Crystal & Symmetry & System & Method & Remark & Result \\
\hline
tetragonal Ca-Cu compound Ca$_{5}$Cu & P4/mmm, No. 123 & - & BLYP & - & density of states within about 0.4 eV of the Fermi level 1.126 states/eV per atom \\
tetragonal Hf-V-Pt compound Hf$_{3}$VPt$_{4}$ & I4mm, No. 107 & - & r²SCAN & - & density of states within about 0.4 eV of the Fermi level 0.822 states/eV per atom; highest zone-centre vibration of the computed cell 222.5 cm⁻¹ \\
hexagonal TaNbN$_{2}$ (tantalum niobium nitride) & P$\bar{6}$2m, No. 189 & - & r²SCAN & - & density of states within about 0.4 eV of the Fermi level 0.069 states/eV per atom \\
tetragonal Sr-Sc-In-Ga compound Sr$_{4}$Sc$_{4}$In$_{3}$Ga & I4mm, No. 107 & - & GGA-PBEsol & - & density of states within about 0.4 eV of the Fermi level 0.778 states/eV per atom \\
trigonal Si$_{11}$C & P3m1, No. 156 & - & r²SCAN & - & density of states within about 0.4 eV of the Fermi level 0.060 states/eV per atom \\
rhombohedral MgTaN$_{2}$ (magnesium tantalum nitride) & R$\bar{3}$m, No. 166 & - & GGA-PBEsol & - & density of states within about 0.4 eV of the Fermi level 0.271 states/eV per atom \\
orthorhombic Sr$_{2}$Mn$_{2}$SnGe (strontium manganese tin germanide) & Imma, No. 74 & - & rev-vdW-DF2+SOC & not the ground state & density of states within about 0.4 eV of the Fermi level 0.876 states/eV per atom; largest spin moment on one atom 3.283 μB; largest orbital moment on one atom, in size 0.038 μB \\
trigonal Al$_{3}$N$_{2}$As & P3m1, No. 156 & with the lattice vectors of Ga$_{3}$N$_{2}$As & r²SCAN & - & density of states within about 0.4 eV of the Fermi level 0.090 states/eV per atom \\
orthorhombic Nb-Rh-Zn compound NbRh$_{2}$Zn & Fmmm, No. 69 & - & r2SCAN+SOC & - & density of states within about 0.4 eV of the Fermi level 0.366 states/eV per atom \\
Ca4Sn6AlZn & P1 & - & optB86b-vdW & - & density of states within about 0.4 eV of the Fermi level 0.475 states/eV per atom \\
tetragonal Ti-Fe-Ni compound Ti$_{8}$Fe$_{3}$Ni & P422, No. 89 & with the lattice vectors of Zr$_{8}$Fe$_{3}$Ni & mBEEF & - & density of states within about 0.4 eV of the Fermi level 1.296 states/eV per atom \\
Ba2As & I4/mmm & - & HSE06 & - & density of states within about 0.4 eV of the Fermi level 0.439 states/eV per atom \\
orthorhombic BaSr$_{3}$Co$_{2}$Pd$_{2}$N$_{2}$ & Fmmm, No. 69 & - & GGA-PBEsol & - & density of states within about 0.4 eV of the Fermi level 0.467 states/eV per atom; shear modulus (Hill average) 36.12 GPa; Young's modulus (Hill average) 93.39 GPa; highest zone-centre vibration of the computed cell 867.8 cm⁻¹; Poisson's ratio (Hill average) 0.293; longitudinal speed of sound in a polycrystal 4.445 km/s \\
tetragonal Ca$_{2}$IrAgN (calcium iridium silver nitride) & P4/mmm, No. 123 & - & rSCAN & - & density of states within about 0.4 eV of the Fermi level 0.369 states/eV per atom \\
tetragonal Zr$_{4}$V$_{4}$SnGe$_{3}$ (zirconium vanadium tin germanide) & I4mm, No. 107 & - & r²SCAN & - & density of states within about 0.4 eV of the Fermi level 0.484 states/eV per atom; shear modulus (Hill average) 70.04 GPa; Young's modulus (Hill average) 181.7 GPa; highest zone-centre vibration of the computed cell 304.7 cm⁻¹; energy of mixing from ZrVSn and ZrVGe in the P4/nmm structure 21.34 meV/atom; Poisson's ratio (Hill average) 0.297 \\
orthorhombic La$_{2}$CuAuZn$_{4}$SnGe & Amm2, No. 38 & - & GGA-PBEsol & - & density of states within about 0.4 eV of the Fermi level 0.403 states/eV per atom; shear modulus (Hill average) 35.75 GPa; Young's modulus (Hill average) 94.40 GPa; highest zone-centre vibration of the computed cell 258.1 cm⁻¹; energy of mixing from La2CuAuZn4Ge2 and La2CuAuZn4Sn2 in the Amm2 structure -2.204 meV/atom; Poisson's ratio (Hill average) 0.320 \\
monoclinic Co$_{2}$Al$_{2}$Si (cobalt aluminum silicide) & C2/m, No. 12 & - & LDA & - & density of states within about 0.4 eV of the Fermi level 0.578 states/eV per atom \\
orthorhombic Cr-Au compound CrAu$_{5}$ & Cmmm, No. 65 & biaxial ε$_{∥}$ = -2.25%, (001) plane & HSEsol & - & density of states within about 0.4 eV of the Fermi level 0.219 states/eV per atom; largest spin moment on one atom 4.034 μB; energy relative to the unstrained cell 7.003 meV/atom; mean in-plane stress, positive in tension -3.126 GPa \\
monoclinic Pt-Au compound PtAu$_{3}$ & C2/m, No. 12 & - & GGA-PBEsol & - & density of states within about 0.4 eV of the Fermi level 0.392 states/eV per atom \\
monoclinic Sn$_{2}$Se$_{3}$ (tin selenide) & C2/m, No. 12 & - & rVV10 & - & density of states within about 0.4 eV of the Fermi level 0.494 states/eV per atom \\
orthorhombic TiSSe & Pnma, No. 62 & - & LDA & - & density of states within about 0.4 eV of the Fermi level 0.280 states/eV per atom \\
Mn2Rh2BiSb & P-4m2 & - & HSE06 & - & density of states within about 0.4 eV of the Fermi level 0.514 states/eV per atom; spin polarisation near the Fermi level -3.13 %; largest spin moment on one atom 4.410 μB; energy of mixing from MnRhSb and MnRhBi in the F-43m structure 1.686 meV/atom \\
monoclinic Al$_{6}$TeSe$_{5}$ & C2/m, No. 12 & - & HISS & - & density of states within about 0.4 eV of the Fermi level 0.304 states/eV per atom; energy of mixing from AlTe and AlSe in the Fm-3m structure 4.759 meV/atom \\
tetragonal Cu-Al compound CuAl$_{5}$ & I4/mcm, No. 140 & - & SG4 & - & density of states within about 0.4 eV of the Fermi level 0.345 states/eV per atom \\
trigonal Ga$_{3}$Al$_{3}$P$_{2}$Sb$_{4}$ & P3m1, No. 156 & with the lattice vectors of Ga$_{3}$Al$_{3}$P$_{2}$As$_{4}$ & optPBE-vdW & - & density of states within about 0.4 eV of the Fermi level 0.064 states/eV per atom \\
Ta3W6NbMo2 & Immm & - & MS-PBEl & - & density of states within about 0.4 eV of the Fermi level 0.469 states/eV per atom \\
tetragonal W$_{8}$Al$_{3}$B (tungsten aluminum boride) & P422, No. 89 & - & MS1 & - & density of states within about 0.4 eV of the Fermi level 0.637 states/eV per atom \\
monoclinic Y$_{6}$Ge$_{3}$Se$_{2}$S & C2/m, No. 12 & - & r2SCAN+D3(BJ)-ATM & - & density of states within about 0.4 eV of the Fermi level 0.218 states/eV per atom \\
orthorhombic Y-Ni-In compound YNiIn$_{2}$ & Cmcm, No. 63 & - & HSE06 & - & density of states within about 0.4 eV of the Fermi level 0.370 states/eV per atom \\
Pd2PtTeS5 & Cm & - & r2SCAN+D3(BJ) & - & density of states within about 0.4 eV of the Fermi level 0.242 states/eV per atom; highest zone-centre vibration of the computed cell 350.6 cm⁻¹; energy of mixing from Pt3TeS5 and Pd3TeS5 in the Cm structure -11.88 meV/atom \\
A15 Mo$_{3}$Ga & - & - & GGA-PBEsol & - & density of states within about 0.4 eV of the Fermi level 0.430 states/eV per atom; shear modulus (Hill average) 127.5 GPa; Young's modulus (Hill average) 326.8 GPa; elastic constant C11 462.5 GPa; elastic constant C12 142.9 GPa; elastic constant C44 109.6 GPa \\
monoclinic Sr$_{3}$Ca$_{3}$CoCu$_{2}$Al$_{3}$ & Cm, No. 8 & - & GGA-PBEsol & - & density of states within about 0.4 eV of the Fermi level 0.891 states/eV per atom; shear modulus (Hill average) 6.20 GPa; Young's modulus (Hill average) 17.16 GPa; highest zone-centre vibration of the computed cell 305.6 cm⁻¹; energy of mixing from SrCaCuAl and SrCaCoAl in the R3m structure -0.296 meV/atom; Poisson's ratio (Hill average) 0.384 \\